Computed values

| crystal | symmetry | functional | electronic density of states near the Fermi level (within about 0.2 eV) [states/eV per atom] |
|---|---|---|---|
| PdNiGeSi | Pmn2₁, orthorhombic | PBE+rVV10L | 0.261 |